{"compound": "TiPdPb", "space_group": "F-43m", "system": "temperature: 600, bands: hse06, carriers: electrons, doping: 19", "method": "derived from AMSET without the carriers' screening of phonons (r²SCAN's bands fitted to HSE06's, with spin-orbit coupling), and from the phonons' Boltzmann equation (r²SCAN)", "peak n-type ZT at 600 K with the lattice thermal conductivity scaled from 300 K": 0.7}
{"compound": "MgHg₃As₁₆", "space_group": "P1, #1", "system": "temperature: 300", "method": "derived from AMSET without the carriers' screening of phonons (r²SCAN's bands fitted to HSE06's, with spin-orbit coupling), and from the phonons' Boltzmann equation (r²SCAN)", "peak n-type ZT at 600 K with the lattice thermal conductivity scaled from 300 K": 1.78}
{"compound": "Ba4PtP2", "space_group": "I-42d", "system": "temperature: 300", "method": "derived from AMSET without the carriers' screening of phonons (r²SCAN's bands fitted to HSE06's, with spin-orbit coupling), and from the phonons' Boltzmann equation (r²SCAN+rVV10)", "peak n-type ZT at 600 K with the lattice thermal conductivity scaled from 300 K": 0.64}
{"compound": "BaCu₂SnTe₂Se₂", "space_group": "P3₁21, #152", "system": "temperature: 300", "method": "derived from AMSET without the carriers' screening of phonons (r²SCAN's bands fitted to HSE06's, with spin-orbit coupling), and from the phonons' Boltzmann equation (r²SCAN+rVV10)", "peak n-type ZT at 600 K with the lattice thermal conductivity scaled from 300 K": 0.95}
{"compound": "chalcopyrite BeSnAs₂", "system": "temperature: 300", "method": "derived from AMSET without the carriers' screening of phonons (r²SCAN's bands fitted to HSE06's, with spin-orbit coupling), and from the phonons' Boltzmann equation (r²SCAN+rVV10)", "peak n-type ZT at 600 K with the lattice thermal conductivity scaled from 300 K": 0.14}
{"compound": "KSnSb", "space_group": "P6₃mc, #186", "system": "temperature: 600, bands: hse06, carriers: electrons, doping: 19", "method": "derived from AMSET without the carriers' screening of phonons (r²SCAN's bands fitted to HSE06's, with spin-orbit coupling), and from the phonons' Boltzmann equation (r²SCAN)", "peak n-type ZT at 600 K with the lattice thermal conductivity scaled from 300 K": 1.46}
{"compound": "zirconium diiodide", "space_group": "P6₃/mmc, #194", "system": "temperature: 300", "method": "derived from AMSET without the carriers' screening of phonons (r²SCAN's bands fitted to HSE06's, with spin-orbit coupling), and from the phonons' Boltzmann equation (r²SCAN+D4)", "peak n-type ZT at 600 K with the lattice thermal conductivity scaled from 300 K": 0.77}
{"compound": "Tl₃InSe₄", "space_group": "I4̄2m, #121", "system": "temperature: 300", "method": "derived from AMSET without the carriers' screening of phonons (r²SCAN's bands fitted to HSE06's, with spin-orbit coupling), and from the phonons' Boltzmann equation (r²SCAN+rVV10)", "peak n-type ZT at 600 K with the lattice thermal conductivity scaled from 300 K": 1.24}
{"compound": "CuAu2TaTe4", "space_group": "P-42c", "method": "derived from AMSET without the carriers' screening of phonons (r²SCAN's bands fitted to HSE06's, with spin-orbit coupling), and from the phonons' Boltzmann equation (r²SCAN)", "peak n-type ZT at 600 K with the lattice thermal conductivity scaled from 300 K": 0.55}
{"compound": "SbSe", "space_group": "P2₁/m, #11", "system": "temperature: 300", "method": "derived from AMSET without the carriers' screening of phonons (r²SCAN's bands fitted to HSE06's, with spin-orbit coupling), and from the phonons' Boltzmann equation (r²SCAN+rVV10)", "peak n-type ZT at 600 K with the lattice thermal conductivity scaled from 300 K": 0.68}
{"compound": "AgCdInS3", "space_group": "Cm", "method": "derived from AMSET without the carriers' screening of phonons (r²SCAN's bands fitted to HSE06's, with spin-orbit coupling), and from the phonons' Boltzmann equation (r²SCAN+rVV10)", "peak n-type ZT at 600 K with the lattice thermal conductivity scaled from 300 K": 0.39}
{"compound": "NbTe₃Br", "space_group": "C2/c, #15", "system": "temperature: 300", "method": "derived from AMSET without the carriers' screening of phonons (r²SCAN's bands fitted to HSE06's, with spin-orbit coupling), and from the phonons' Boltzmann equation (r²SCAN+rVV10)", "peak n-type ZT at 600 K with the lattice thermal conductivity scaled from 300 K": 0.43}
{"compound": "RaPo", "space_group": "Fm-3m", "system": "temperature: 300", "method": "derived from AMSET without the carriers' screening of phonons (r²SCAN's bands fitted to HSE06's, with spin-orbit coupling), and from the phonons' Boltzmann equation (r²SCAN+rVV10)", "peak n-type ZT at 600 K with the lattice thermal conductivity scaled from 300 K": 0.19}
{"compound": "RbNaAl₂Bi₂Sb₆", "space_group": "Pmn2₁, #31", "system": "temperature: 300", "method": "derived from AMSET without the carriers' screening of phonons (r²SCAN's bands fitted to HSE06's, with spin-orbit coupling), and from the phonons' Boltzmann equation (r²SCAN+rVV10)", "peak n-type ZT at 600 K with the lattice thermal conductivity scaled from 300 K": 1.75}
{"compound": "BaZrTe₃", "space_group": "Pnma, #62", "system": "temperature: 300", "method": "derived from AMSET without the carriers' screening of phonons (r²SCAN's bands fitted to HSE06's, with spin-orbit coupling), and from the phonons' Boltzmann equation (r²SCAN+rVV10)", "peak n-type ZT at 600 K with the lattice thermal conductivity scaled from 300 K": 1.03}
{"compound": "KTlIn₂Te₄", "space_group": "I422, #97", "system": "temperature: 300", "method": "derived from AMSET without the carriers' screening of phonons (r²SCAN's bands fitted to HSE06's, with spin-orbit coupling), and from the phonons' Boltzmann equation (r²SCAN+rVV10)", "peak n-type ZT at 600 K with the lattice thermal conductivity scaled from 300 K": 1.09}